Computed values

At the DD-PBE0 on HSE06 geometries level, a nearest-neighbor N_O–Al_Zr pair in HfZrO4 [No. 7] (polar orthorhombic phase, Hf and Zr in alternate (001) planes, charge +3, spin 1/2, on the O site with 1 Hf and 2 Zr at a mean 2.11 Å, about C1 symmetry, nucleus: O with 1 N at 1.35 Å and 2 Hf at 2.22 to 2.30 Å, 1.35 Å from the atom with the most spin) shows an isotropic ¹⁷O hyperfine coupling a of -11.5 MHz, an axial ¹⁷O hyperfine coupling b (A∥ = a + 2b) of -22.5 MHz, a quadrupole coupling eQVzz/h of ¹⁷O of -13.1 MHz and a net spin on the atom (in its Voronoi cell) of 0.122 electrons.

At the HSE06 level, Mg on Hf's site next to W on Hf's site in monoclinic HfO2 [P21/c] (charge -1, spin 1/2, about C1 symmetry, nucleus: O with 1 W at 1.86 Å, 1 Hf at 2.09 Å and 1 Mg at 2.30 Å, 1.86 Å from the atom with the most spin) shows an isotropic ¹⁷O hyperfine coupling a of 1.17 MHz, an axial ¹⁷O hyperfine coupling b (A∥ = a + 2b) of -6.22 MHz, a quadrupole coupling eQVzz/h of ¹⁷O of -2.67 MHz, a field-gradient asymmetry η of 0.88, a net spin on the atom (in its Voronoi cell) of 0.030 electrons and a net p spin on the atom (in its PAW sphere) of 0.009 electrons.